DFT results

r2SCAN predicts that hexagonal Y$_{2}$O$_{2}$S (P6$_{3}$/mmc) has a density ρ of 4.86 g cm⁻³ and an E$_{coh}$ of 6.88 eV/atom. As measured, Y2O2S (trigonal, P-3m1) has a density of 4.86 g/cm³ (293 K).

r2SCAN predicts that tetragonal cerium iron cobalt germanide (CeFeCoGe$_{2}$) (I-4m2) has a density ρ of 7.70 g cm⁻³, an energy relative to competing phases of 68 meV per atom, an E$_{coh}$ of 4.68 eV/atom and a DOS(E$_{F}$) of 0.98 per eV per atom.

r2SCAN gives trigonal ZnGeP$_{2}$S$_{6}$ (P-31c) a density ρ of 2.96 g cm⁻³, an energy relative to competing phases of 49 meV per atom and an E$_{coh}$ of 3.36 eV/atom.

r2SCAN gives rhombohedral potassium silver sulfide (KAg$_{3}$S$_{2}$) (R-3m) a density ρ of 4.99 g cm⁻³, an energy relative to competing phases of 10 meV per atom and an E$_{coh}$ of 3.06 eV/atom.

r2SCAN gives monoclinic zirconium niobium tin antimonide (ZrNbSnSb) (P2$_{1}$) a density ρ of 8.21 g cm⁻³, an energy relative to competing phases of 74 meV per atom, an E$_{coh}$ of 4.91 eV/atom and a DOS(E$_{F}$) of 0.40 per eV per atom.

r2SCAN predicts that rhombohedral titanium beryllium carbide (Ti$_{2}$Be$_{2}$C$_{3}$) (R-3m) has a density ρ of 4.08 g cm⁻³, an energy relative to competing phases of 9 meV per atom, an E$_{coh}$ of 6.36 eV/atom and a DOS(E$_{F}$) of 0.11 per eV per atom.

r²SCAN+rVV10 gives SrCl2·2H2O (C2/c) a density ρ of 2.75 g cm⁻³, an energy relative to competing phases of -10 meV per atom and an E$_{coh}$ of 3.90 eV/atom. In the lab, it shows a density of 2.6715 g/cm³ (298 K).

PBE predicts that HgTe (F-43m) has a density ρ of 7.41 g cm⁻³, an energy relative to competing phases of -175 meV per atom, an E$_{coh}$ of 1.47 eV/atom and a DOS(E$_{F}$) of 0.01 per eV per atom. Experiment gives HgTe (F-43m) a density of 8.07 g/cm³ (coloradoite, natural mineral) and a cohesive energy of 295 kJ/mol (heats of formation).

r²SCAN+rVV10 predicts that tetragonal RaScPb intermetallic (I4/mmm) has a density ρ of 7.26 g cm⁻³, an energy relative to competing phases of 70 meV per atom and an E$_{coh}$ of 3.50 eV/atom.

r²SCAN+rVV10 gives trigonal silver hafnium chloride (Ag$_{2}$HfCl$_{6}$) (P-31m) a density ρ of 4.73 g cm⁻³, an energy relative to competing phases of 9 meV per atom and an E$_{coh}$ of 3.83 eV/atom.

r2SCAN gives ThSi2PoO8 (I-4m2) a density ρ of 6.67 g cm⁻³, an energy relative to competing phases of 30 meV per atom and an E$_{coh}$ of 6.16 eV/atom.

PBE gives Ba2CuO2I (C2/m) a density ρ of 5.05 g cm⁻³, an energy relative to competing phases of 170 meV per atom and an E$_{coh}$ of 4.27 eV/atom.